Task: estimate the derived from HSE06, and from the study of self-trapping (r²SCAN, with the carrier's self-interaction removed), with any spin-orbit correction result for TiSnO4 [P-42_1m].
Answer: calculated band gap (including any spin-orbit correction) minus the self-trapped electron level depth 2.60 eV

Task: estimate the r²SCAN result for Ni2InGe [P2_1/c].
Answer: volumetric mass density 8.55 g/cm3, E_coh per atom 4.11 eV per atom and electronic DOS g(EF) 0.324 per eV per atom

Q: What does r²SCAN give for Zn15Ge16SbP32 [I-4]?
A: The volume per atom is 20.2 A^3/atom.

Q: What does r²SCAN give for SrTa2Ir2 [I4/mmm]?
A: The elastic shear modulus is 61 GPa and the modulus of elasticity in tension is 159 GPa.